Computed values

- cubic boron arsenide, Cl(i) defect, in the lowest-energy configuration along its migration path: HSE06 hybrid DFT (remark: not checked against measurements) lowest principal elastic dipole moment at charge -1 and E_F = E_v (positive sign: defect expands the lattice) 8.6 eV, elastic dipole P_mid (intermediate eigenvalue, positive for outward expansion of the crystal), charge -1, E_F = VBM 8.7 eV, most positive principal value of the elastic dipole tensor for charge state -1, Fermi level pinned at the VBM (positive for an expansive defect) 46.0 eV
- reaction TaCl5(g) + H2(g) + NH3(g) → TaN(s) + 5 HCl(g): optB88-vdW//rev-vdW-DF2 (remark: this method missed its lab check, putting depositions too far uphill) ZPE-uncorrected reaction energy (electronic energies only) 2.42 eV, ΔG at 200 °C with each gas at 1 bar 0.97 eV, ΔG at 300 °C with each gas at 1 bar 0.73 eV, ΔG at 400 °C with each gas at 1 bar 0.49 eV
- Mo2C (Pbcn), ζ-Fe2N-type structure, axes a < c < b, in tension along [010], other stresses relaxed: r2SCAN meta-GGA (remark: past the first instability in r2SCAN) d(Mo–C) of the most stretched bond at tensile strain ε = 12.5% 2.198 angstrom, d(Mo–C) of the most stretched bond at tensile strain ε = 15% 2.222 angstrom, d(Mo–C) of the most stretched bond at tensile strain ε = 17.5% 2.245 angstrom, d(Mo–C) of the most stretched bond at tensile strain ε = 20% 2.270 angstrom
- 3C-gallium phosphide, Ti(Ga) defect, charge 0, spin 1/2, about D2 symmetry, nucleus: Ga with 4 P at 2.35 to 2.36 Å, 3.89 Å from the atom with the most spin, mean of 4 alike: r2SCAN on HSE06 geometries (remark: the isotropic part lacks core polarization; in a test radical the isotropic part was over 25% off the all-electron value) isotropic hyperfine parameter a(⁶⁹Ga) 94.6 MHz, Ga-69 dipolar hyperfine constant A_dip (A∥ = A_iso + 2A_dip) 3.01 MHz
- hexagonal La2O3 (P-3m1), Ge on La's site next to Ge on La's site, charge +1, spin 1/2, about C1 symmetry, nucleus: Ge with 3 O at 1.80 to 1.87 Å, part of the defect and with the most spin: PBEsol on HSE06 geometries (remark: this charge is never the stable one) ⁷³Ge quadrupolar coupling constant -23.1 MHz, Voronoi spin population of the atom 0.437 electrons
- lone Cr atom on unsupported monolayer 1H-MoS2 with one S vacancy on the upper face, under 4% in-plane biaxial tension, TS for passing through the sheet: r2SCAN+rVV10 (remark: the top is a crossing of two electronic states) energy cost of deforming the sheet 3.72 eV
- SiH/Ti5Si3(0001), Si/Ti-terminated surface, simulation cell of 1.44 nm² in the surface plane: rev-vdW-DF2 (remark: not checked against measurements) adsorbate formation energy averaged over the layer, 2.8 nm⁻², with chemical potentials set by SiH4(g) and H2(g) -0.79 eV, adsorbate formation energy averaged over the layer, 6.9 nm⁻², with chemical potentials set by SiH4(g) and H2(g) -0.78 eV, adsorbate formation energy averaged over the layer, 8.3 nm⁻², with chemical potentials set by SiH4(g) and H2(g) -0.66 eV, adsorbate formation energy averaged over the layer, 11.1 nm⁻², with chemical potentials set by SiH4(g) and H2(g) -0.51 eV, adsorbate formation energy averaged over the layer, 12.5 nm⁻², with chemical potentials set by SiH4(g) and H2(g) -0.46 eV, adsorbate formation energy averaged over the layer, 14.6 nm⁻², with chemical potentials set by SiH4(g) and H2(g) -0.40 eV
- Fe(110) + adatom, reaction Fe* + 2 HCl(g) + PMe3(g) → FeCl2(PMe3)(g) + H2(g) at the added Fe atom (originally bonded to 4 Fe), lateral cell area of 1.44 nm²: RPBE//r2SCAN+rVV10 (remark: not checked against measurements) net reaction energy per atom removed -1.31 eV